DFT results

low-density a-InGaZnO4 model with ρ = 5.53 g·cm⁻³, In atom (bonded to 5 O; 2.71 Å from the defect) at an O vacancy holding one H (charge -1; as H on metal; the missing O was bonded to 3 In and 1 Ga; nearest metals Ga at 1.9 Å, In at 2.6 Å, In at 2.7 Å, In at 3.1 Å and Ga at 3.2 Å) | HSE06 on r2SCAN geometries (remark: such values missed their lab check, which had only other elements; a learned potential made the glass; metals trap two of the electrons, and in HSE06 such forms are almost never as stable as charge +1; includes a lasting rearrangement of the glass) | C_Q (e²qQ/h) of ¹¹⁵In: -276 MHz